Relaxed structures from a DFT study of these cases:
- rutile TiO2 with 1 Nd for Ti and 1 interstitial H in 16 formula units; lowest arrangement found, stress-free
- anatase TiO2 with 1 Nd for Ti and 1 interstitial H in 16 formula units; lowest arrangement found, stress-free

They can include metastable forms, forms that only their symmetry keeps from distorting, and reference structures, such as a clean host or a free molecule. Many lattices were held, and may come from another functional. Learned potentials proposed many of the starting structures, and made any amorphous part.

A crystal, started in the rutile structure (1 H, 1 Nd, 32 O and 15 Ti atoms), loosely relaxed in PBEsol with the lattice free:
49
Lattice="4.5498 4.6126 6.0011 4.5416 4.6242 -6.0038 -4.6651 4.7396 -6.0102" pbc="T T T"
O 0.939 8.58 -10.516
O -1.473 7.925 -9.073
O 1.171 10.616 -8.536
Ti -2.335 6.997 -7.577
Ti 2.146 7.156 -7.488
O 0.78 8.374 -7.469
Ti 2.309 11.48 -7.406
O -3.398 6.02 -6.46
O -1.485 7.911 -6.164
Ti -0.089 4.682 -5.985
O 1.39 6.104 -5.979
O 3.138 7.909 -6.012
O 3.085 12.531 -5.935
O 0.914 3.738 -4.507
O -0.806 5.483 -4.497
O 3.866 5.622 -4.492
Ti 2.116 7.099 -4.533
O 0.771 8.381 -4.504
O 5.33 8.607 -4.499
O 3.52 10.251 -4.544
Ti 4.337 9.449 -3.131
O -1.375 3.25 -2.987
Ti 0.085 4.6 -3.041
O 1.417 6.074 -3.035
O 3.142 7.926 -2.988
O 5.836 10.814 -3.037
Ti 4.41 4.633 -2.937
O -1.443 7.872 -2.827
H 6.415 9.105 -1.559
O 0.921 3.791 -1.493
O 3.568 5.463 -1.466
O -0.882 5.563 -1.512
Ti 2.152 7.097 -1.519
O 0.805 8.359 -1.521
O 5.62 8.505 -1.503
O 3.629 10.212 -1.489
Ti 0.047 4.683 -0.058
Ti 4.383 4.599 0.019
O 1.331 6.167 0.021
O 3.201 7.872 -0.048
Ti 8.98 9.22 -0.043
O 5.893 5.994 0.068
Nd 1.95 2.051 1.526
O 3.581 5.428 1.517
Ti 6.7 6.86 1.505
Ti 2.117 7.098 1.534
O 5.897 5.992 2.944
Ti 4.404 4.556 2.996
O 3.514 5.403 4.481

A crystal, started in the rutile structure (1 H, 1 Nd, 32 O and 15 Ti atoms), loosely relaxed in PBEsol with the lattice free:
49
Lattice="4.5419 4.6397 6.0001 4.5479 4.6323 -5.9991 -4.6149 4.7059 -5.9944" pbc="T T T"
O 0.812 8.362 -10.439
O -1.436 7.882 -9.109
Ti -0.052 9.157 -9.013
O 0.824 8.387 -7.461
Ti 2.319 7.092 -7.438
O 1.432 6.096 -5.996
O 3.186 7.903 -5.967
O 3.121 12.534 -6.038
Ti 4.42 4.6 -5.904
Ti 0.055 4.714 -5.86
Ti -0.058 9.167 -5.903
Ti 4.491 9.386 -5.866
O -1.44 7.886 -5.82
O 0.935 3.804 -4.478
O -0.885 5.6 -4.476
O 0.815 8.363 -4.492
O 5.469 8.453 -4.488
O 3.649 10.238 -4.462
O 3.542 5.462 -4.435
Ti 2.248 6.906 -4.395
O -1.369 3.272 -2.962
O 3.192 7.862 -2.981
Ti -0.108 4.785 -2.866
O 5.835 6.021 -2.896
O 1.305 6.232 -2.933
O -1.423 7.901 -2.902
Ti 4.628 9.329 -2.879
O 5.975 10.729 -2.932
Nd 1.927 2.008 -1.473
O 0.928 4.06 -1.473
H 2.552 4.839 -1.473
O 3.402 5.375 -1.47
O -1.014 5.591 -1.456
Ti 6.674 6.866 -1.467
O 5.489 8.382 -1.476
O 0.968 8.655 -1.464
O 3.751 10.098 -1.457
Ti 2.238 7.255 -1.445
O 5.826 6.023 -0.053
O 1.316 6.234 0.009
O 3.191 7.874 0.059
O 1.245 1.291 0.506
O 3.542 5.469 1.5
Ti 2.256 6.904 1.509
Ti 6.792 6.993 1.465
Ti 2.245 2.359 1.591
O 5.787 5.923 2.551
Ti 4.427 4.601 2.988
O 3.819 5.657 4.531

A crystal, started in the rutile structure (1 H, 1 Nd, 32 O and 15 Ti atoms), loosely relaxed in PBEsol with the lattice free:
49
Lattice="4.6829 4.6053 5.9995 4.6896 4.6114 -6.0095 -4.6588 4.5875 -6.0043" pbc="T T T"
O 0.816 8.297 -10.477
O 1.502 10.547 -8.999
O -1.351 7.823 -8.913
Ti 2.152 7.047 -7.484
Ti 2.392 11.425 -7.495
Ti -2.186 6.776 -7.434
O 0.9 8.438 -7.425
O -3.141 5.941 -5.956
O 1.55 6.18 -5.971
O 3.239 7.916 -5.954
Ti 4.649 13.703 -5.9
Ti -2.308 6.729 -4.456
Ti 2.471 7.053 -4.514
O 5.6 8.287 -4.532
O 0.916 8.397 -4.515
O 3.796 10.171 -4.53
O 3.79 5.59 -4.446
Ti 2.348 11.384 -4.366
O -0.889 5.536 -4.302
O 1.052 3.62 -3.992
Ti 4.68 9.184 -3.065
O -1.512 3.264 -2.982
Ti 4.554 4.648 -2.952
O -1.342 7.815 -2.973
O 3.196 7.88 -2.961
Ti 0.01 9.062 -3.03
Ti 0.047 4.673 -2.882
O 1.403 6.063 -2.94
O 1.536 10.533 -2.927
O 6.093 10.682 -2.937
O 5.723 8.207 -1.932
O 3.816 10.141 -1.606
O -0.782 1.153 -1.474
H -0.15 1.926 -1.495
O 3.745 5.581 -1.467
O 0.827 3.59 -1.394
O -0.918 5.545 -1.398
Ti 2.197 6.886 -1.438
O 0.822 8.31 -1.43
O 3.275 3.234 0.037
Ti 0.1 4.553 0.04
Ti 4.505 4.649 0.048
O 1.407 5.952 0.003
O 7.791 8.013 -0.014
Nd 4.974 8.891 0.039
O 6.009 6.268 0.054
O 3.021 7.764 0.066
O 3.752 5.545 1.566
Ti 2.361 6.956 1.607

A crystal, started in the rutile structure (NdTi15HO32), loosely relaxed in PBEsol with the lattice free:
{"group": "Cm", "cell": {"a": 12.97, "b": 12.0, "c": 9.248, "beta": 134.06}, "sites": [["H", "2a", 0.1457, 0, 0.2271], ["Nd", "2a", 0.409, 0.5, 0.5045], ["O", "2a", 0.0203, 0, 0.3005], ["O", "2a", 0.0277, 0.5, 0.8008], ["O", "2a", 0.0348, 0.5, 0.3045], ["O", "2a", 0.0424, 0, 0.8386], ["O", "2a", 0.1896, 0, 0.6748], ["O", "2a", 0.2026, 0.5, 0.1669], ["O", "2a", 0.214, 0, 0.212], ["O", "2a", 0.2254, 0.5, 0.6919], ["O", "4b", 0.0266, 0.2498, 0.8046], ["O", "4b", 0.0332, 0.2531, 0.2981], ["O", "4b", 0.2116, 0.2511, 0.1871], ["O", "4b", 0.2251, 0.252, 0.6936], ["O", "4b", 0.2755, 0.3732, 0.0001], ["O", "4b", 0.2797, 0.1239, 0.0113], ["O", "4b", 0.2797, 0.3607, 0.5021], ["O", "4b", 0.2808, 0.1196, 0.5069], ["O", "4b", 0.4612, 0.1223, 0.9849], ["O", "4b", 0.47, 0.3769, 0.0012], ["O", "4b", 0.4729, 0.1195, 0.4925], ["O", "4b", 0.4776, 0.3366, 0.4835], ["Ti", "2a", 0.3709, 0.5, 0.0105], ["Ti", "2a", 0.3834, 0, 0.0304], ["Ti", "2a", 0.3969, 0, 0.5175], ["Ti", "4b", 0.1144, 0.3764, 0.9925], ["Ti", "4b", 0.1172, 0.1336, 0.9855], ["Ti", "4b", 0.1377, 0.1286, 0.5127], ["Ti", "4b", 0.1428, 0.3739, 0.5151], ["Ti", "4b", 0.3628, 0.2427, 0.4766], ["Ti", "4b", 0.3879, 0.2526, 0.0209]]}

A crystal, started in the rutile structure (1 H, 1 Nd, 32 O and 15 Ti atoms), relaxed in PBEsol with the lattice free:
49
Lattice="4.5529 4.6294 6.0005 4.5522 4.6287 -5.9994 -4.6373 4.7134 -5.9999" pbc="T T T"
O 0.817 8.412 -10.542
O -1.436 7.787 -8.985
Ti -0.022 9.198 -8.916
Ti 2.336 7.051 -7.492
O 0.879 8.379 -7.521
O 1.298 6.102 -6.086
O -1.448 7.805 -6.055
O 3.174 7.897 -6.081
Ti -0.106 4.835 -6.001
O 3.034 12.505 -6.039
Ti 4.493 4.634 -5.897
Ti -0.158 9.261 -5.935
Ti 2.178 7.068 -4.599
O 5.517 8.421 -4.56
O 1.109 3.895 -4.5
H 1.927 4.474 -4.48
O 3.498 5.41 -4.532
O -0.965 5.627 -4.488
O 0.798 8.415 -4.515
O 3.621 10.22 -4.54
Ti 2.207 11.421 -4.505
O 3.299 7.955 -3.47
O 1.287 6.118 -3.177
O -1.368 3.274 -2.959
Ti -0.064 4.862 -2.953
O 5.895 6.006 -3.045
Ti 4.627 9.305 -3.011
O 5.876 10.709 -2.971
Ti 2.182 2.411 -1.535
O 0.928 3.83 -1.521
O 3.709 5.316 -1.513
O -0.918 5.623 -1.498
Ti 6.789 6.989 -1.462
Nd 2.526 7.26 -1.511
O 5.294 8.284 -1.528
O 0.652 8.53 -1.511
O 3.481 9.978 -1.53
O 1.307 1.429 0
Ti 0.086 4.757 0.009
O 5.907 6.009 -0.005
O 1.326 6.103 0.155
O 3.365 7.951 0.448
Ti 2.17 2.264 1.507
O 3.584 5.465 1.46
Ti 2.277 6.979 1.585
O 3.091 3.196 3.015
O 5.867 6.052 2.971
Ti 4.432 4.622 3.097
O 3.565 5.554 4.483

A crystal, started in the rutile structure (1 H, 1 Nd, 32 O and 15 Ti atoms), relaxed in r2SCAN+rVV10 with the lattice free:
49
Lattice="4.5521 4.6256 6.0194 4.5508 4.6257 -6.0185 -4.6298 4.7037 -6.0195" pbc="T T T"
O 0.823 8.401 -10.572
O -1.428 7.778 -9.015
Ti -0.015 9.192 -8.963
Ti 2.337 7.045 -7.517
O 0.888 8.37 -7.544
O 1.303 6.093 -6.098
O -1.439 7.791 -6.069
O 3.176 7.887 -6.095
Ti -0.102 4.832 -6.029
Ti -0.144 9.241 -5.97
Ti 4.483 4.632 -5.929
Ti 2.191 7.06 -4.611
O 5.52 8.416 -4.566
O 3.625 10.211 -4.553
O 1.096 3.88 -4.508
H 1.899 4.449 -4.479
O 3.521 5.417 -4.533
O -0.964 5.623 -4.501
O 0.805 8.404 -4.521
Ti 2.212 11.404 -4.531
O 3.297 7.952 -3.472
O 1.289 6.102 -3.191
O -1.362 3.265 -2.967
Ti -0.064 4.853 -2.964
O 5.895 6.006 -3.045
Ti 4.632 9.3 -3.035
O 5.879 10.702 -2.977
Ti 2.197 2.396 -1.551
O 0.933 3.824 -1.523
O 3.709 5.3 -1.516
O -0.915 5.617 -1.502
Ti 6.787 6.987 -1.478
Nd 2.526 7.245 -1.515
O 5.289 8.282 -1.531
O 0.653 8.522 -1.515
O 3.48 9.985 -1.53
O 1.307 1.429 0.004
Ti 0.092 4.743 -0.001
O 5.904 6.003 -0.004
O 7.663 7.791 -0.034
O 1.325 6.089 0.16
O 3.364 7.946 0.447
Ti 2.174 2.257 1.499
O 3.586 5.46 1.467
Ti 2.286 6.97 1.587
O 3.09 3.198 3.03
O 5.867 6.049 2.981
Ti 4.435 4.616 3.094
O 3.566 5.549 4.502

A crystal, started in the rutile structure (1 H, 1 Nd, 32 O and 15 Ti atoms), relaxed in LDA with the lattice free:
49
Lattice="4.505 4.5974 5.9525 4.5058 4.5968 -5.9527 -4.5714 4.6641 -5.952" pbc="T T T"
O 0.827 8.346 -10.459
O -1.395 7.703 -8.914
Ti -0.025 9.13 -8.884
O 0.884 8.321 -7.454
Ti 2.322 7.008 -7.437
Ti -0.079 4.785 -5.957
O 1.292 6.063 -6.033
O -1.407 7.716 -6.001
O 3.165 7.839 -6.021
O 3.016 12.396 -5.987
Ti 4.434 4.598 -5.898
Ti -0.131 9.17 -5.923
Ti 2.171 7.001 -4.559
O 1.127 3.883 -4.454
O 3.438 5.347 -4.472
O 0.803 8.347 -4.46
O 5.484 8.373 -4.52
O 3.593 10.138 -4.499
Ti 2.197 11.342 -4.479
H 1.963 4.459 -4.436
O -0.948 5.575 -4.447
O 3.294 7.889 -3.448
O 1.279 6.082 -3.135
O 5.815 5.971 -3.013
Ti 4.589 9.237 -3.004
O -1.33 3.247 -2.93
Ti -0.038 4.808 -2.929
O 5.821 10.643 -2.935
Ti 2.174 2.352 -1.526
O 0.934 3.796 -1.508
O 3.641 5.261 -1.502
O -0.912 5.571 -1.481
Ti 6.715 6.915 -1.465
Nd 2.529 7.223 -1.492
O 5.234 8.227 -1.505
O 0.653 8.453 -1.494
O 3.431 9.901 -1.516
O 1.275 1.419 0.004
Ti 0.096 4.708 -0.004
O 5.825 5.968 -0.005
O 1.318 6.067 0.149
O 3.361 7.888 0.464
Ti 2.166 2.244 1.486
O 3.536 5.414 1.452
Ti 2.25 6.924 1.572
O 5.79 6.013 2.947
O 3.057 3.169 2.994
Ti 4.384 4.587 3.03
O 3.522 5.506 4.455
